crystal; case; method; remark; O 1s binding energy relative to the Fermi level, calibrated to one measured line [eV]
TiN(001)/a-HfO₂/TiN(001) stack; "O atom (bonded to 1 Al at 1.84 Å and 2 Hf at 2.01 to 2.15 Å; bonded to the added Al; 4.4 Å into the amorphous HfO2 from the electrode's outer plane) at Al on N's site (2.6 Å into the amorphous HfO2 from the electrode's outer plane) in a stack"; LAK ΔSCF on r2SCAN geometries; "atoms' shifts narrowly missed their lab check; one small model of the interface; the stack has a lower, rebuilt form; includes a wider rearrangement of the stack; atoms move off their sites; the oxide's binding energies are probably too high"; 532.02